DFT results

the (001) Ca2Cu2Ga surface (Immm) (terminated by Ca over Cu2Ga) was studied in r2SCAN, where its shift of the outer Ca atoms toward the vacuum, relative to the slab midplane equals -0.11 Å.
Within r2SCAN, the (110) Sc4TiN4 surface (I4/m) (terminated by half a layer of Ti over ScN) is found to have a shift of the outer Ti atoms toward the vacuum, relative to the slab midplane of -0.26 Å.
the (100) Sr3LaP3 surface (P213) (terminated by half a layer of P over SrLa) was studied in r²SCAN+rVV10, where its shift of the outer P atoms toward the vacuum, relative to the slab midplane equals -0.08 Å.
The (101) surface of CeZn3 (Pnma) (ending in Zn over Ce) was studied in r2SCAN, where its shift of the outer Zn atoms toward the vacuum, relative to the slab midplane equals -0.12 Å.
Within r2SCAN, the (10-10) Na3Ca3GaP4 surface (P63mc) (terminated by Ca over 2 Na) is found to have a shift of the outer Ca atoms toward the vacuum, relative to the slab midplane of -0.30 Å.
Within r2SCAN, the (110) surface of KH (Fm-3m) (ending in half a plane of KH over KH) is found to have a shift of the outer K atoms toward the vacuum, relative to the slab midplane of -0.15 Å and a shift of the outer H atoms toward the vacuum, relative to the slab midplane of -0.17 Å.
Within r2SCAN, the (100) SrCu2SiS4 surface (I-42m) (terminated by 2 S over SrCu2Si) is found to have a shift of the outer S atoms toward the vacuum, relative to the slab midplane of 0.07 Å.
the (100) CoCr2Se4 surface (C2/m) (terminated by half a layer of Co over Se) was studied in r2SCAN, where its shift of the outer Co atoms toward the vacuum, relative to the slab midplane equals -0.46 Å.
the (100) HoRu2SiC surface (Cmcm) (terminated by HoRu2SiC over HoRu2SiC) was studied in r2SCAN, where its shift of the outer Ho atoms toward the vacuum, relative to the slab midplane equals -0.32 Å, its shift of the outer Ru atoms toward the vacuum, relative to the slab midplane equals -0.01 Å, its shift of the outer Si atoms toward the vacuum, relative to the slab midplane equals 0.00 Å and its shift of the outer C atoms toward the vacuum, relative to the slab midplane equals 0.02 Å.
Within r²SCAN+rVV10, the (101) BiIn3Te2 surface (I4/mmm) (terminated by half a layer of In over Te, In and Bi) is found to have a shift of the outer In atoms toward the vacuum, relative to the slab midplane of -0.23 Å.
Within r2SCAN, the (001) surface of Ba4Mo3O10 (I4/mmm) (ending in O over Ba) is found to have a shift of the outer O atoms toward the vacuum, relative to the slab midplane of 0.00 Å.
Within r2SCAN, the (10-10) C36 HfZn2 surface (terminated by half a layer of Zn over Hf2Zn3) is found to have a shift of the outer Zn atoms toward the vacuum, relative to the slab midplane of -0.11 Å.
the (001) La2NiO4 surface (I4/mmm) (terminated by O over La) was studied in r²SCAN+U, where its shift of the outer O atoms toward the vacuum, relative to the slab midplane equals -0.05 Å.
Within r2SCAN, the (110) Heusler Cu2MnSn surface (terminated by Cu2MnSn over Cu2MnSn) is found to have a shift of the outer Cu atoms toward the vacuum, relative to the slab midplane of -0.07 Å, a shift of the outer Mn atoms toward the vacuum, relative to the slab midplane of 0.02 Å and a shift of the outer Sn atoms toward the vacuum, relative to the slab midplane of 0.25 Å.
Within r2SCAN, the (013) surface of Sr3Al2Ge2 (Immm) (ending in Sr over Al) is found to have a shift of the outer Sr atoms toward the vacuum, relative to the slab midplane of -0.27 Å.
Within r²SCAN+rVV10, the (001) CsSmZnTe3 surface (Cmcm) (terminated by half a layer of CsZnTe over Te) is found to have a shift of the outer Zn atoms toward the vacuum, relative to the slab midplane of -0.41 Å, a shift of the outer Cs atoms toward the vacuum, relative to the slab midplane of -0.48 Å and a shift of the outer Te atoms toward the vacuum, relative to the slab midplane of 0.22 Å.
The (001) surface of NbRhP (Pnma) (ending in Nb over P) was studied in r2SCAN, where its shift of the outer Nb atoms toward the vacuum, relative to the slab midplane equals -0.18 Å.
the (010) La3Ni4Ga2 surface (C2/m) (terminated by La3Ni4Ga2 over La3Ni4Ga2) was studied in r2SCAN, where its shift of the outer Ga atoms toward the vacuum, relative to the slab midplane equals -0.03 Å.
Within r2SCAN, a (111)-oriented surface of ThTi2O6 (thorium titanate) (C2/c) (terminated by O over O and TiO2) is found to have a shift of the outer O atoms toward the vacuum, relative to the slab midplane of -0.08 Å.
A (010)-oriented surface of MnSiO3 (manganese metasilicate) (P21/c) (terminated by MnO2 over Mn) was studied in r²SCAN+U, where its shift of the outer O atoms toward the vacuum, relative to the slab midplane equals -0.05 Å and its shift of the outer Mn atoms toward the vacuum, relative to the slab midplane equals -0.22 Å.
The (001) surface of Sc3RuSi3 (Pnma) (ending in Si over Sc) was studied in r2SCAN, where its shift of the outer Si atoms toward the vacuum, relative to the slab midplane equals -0.26 Å.
Within r2SCAN, the (001) BaIr2Si2 surface (P21/c) (terminated by half a layer of Ba over Ir, Si, Ir, Si, Si, Ir, Si, Ir, 2 Ba and Ir) is found to have a shift of the outer Ba atoms toward the vacuum, relative to the slab midplane of -0.03 Å.
Within r2SCAN, the (11-1) M'-type ytterbium tantalate surface (terminated by O over 2 O) is found to have a shift of the outer O atoms toward the vacuum, relative to the slab midplane of 0.08 Å.
Within r2SCAN, the (10-11) Co3GaGe2 surface (P6/mmm) (terminated by half a layer of CoGa over Ge) is found to have a shift of the outer Co atoms toward the vacuum, relative to the slab midplane of -0.09 Å and a shift of the outer Ga atoms toward the vacuum, relative to the slab midplane of 0.02 Å.